compound & symmetry & method & computed energy gap [eV] & observed \\
\hline
ZnSb$_{2}$ & P4$_{2}$/mnm, tetragonal & HSE06 & 0.55 & - \\
Li3PdH4 & Pm-3m & r2SCAN & 0.00 & - \\
K$_{2}$Nb$_{2}$WO$_{9}$ & P3m1, trigonal & HSE06 & 3.45 & - \\
CaMg$_{2}$GaN$_{3}$ & Imm2, orthorhombic & HSE06 & 2.50 & - \\
RbAgBi$_{2}$O$_{4}$ & C2/m, monoclinic & DD-r²SCANH with spin-orbit coupling & 3.70 & - \\
BaUO$_{2}$Br$_{6}$ & P$\bar{1}$, triclinic & HSE06 & 2.81 & - \\
Cs$_{2}$B$_{2}$S$_{3}$O$_{13}$ & P2$_{1}$/c, monoclinic & r²SCAN+rVV10 & 6.83 & - \\
HgTiO$_{3}$ & R$\bar{3}$c, rhombohedral & r2SCAN & 1.83 & - \\
KMgAs & P4/nmm, tetragonal & an optimally tuned hybrid with spin-orbit coupling & 2.41 & - \\
Ra$_{2}$AcTaO$_{6}$ & R3, rhombohedral & HSE06 & 4.93 & - \\
ScPd$_{5}$Al$_{2}$ & I4/mmm, tetragonal & r2SCAN & 0.00 & - \\
AgCl & F$\bar{4}$3m, cubic & HSE06 & 2.68 & AgCl (rock-salt, Fm-3m): band gap = 3.2 eV (300 K, indirect) \\
rhombohedral K$_{2}$Sn$_{2}$O$_{3}$ & - & HSE06 & 1.73 & - \\
MgSeI$_{6}$ & P312, trigonal & HSE06 & 1.94 & - \\
AgWO$_{3}$(OH)·H$_{2}$O & P2$_{1}$, monoclinic & DD-r²SCANH with spin-orbit coupling & 3.65 & - \\
SrPd$_{3}$Ga$_{2}$ & P6/mmm, hexagonal & PBEsol & 0.00 & - \\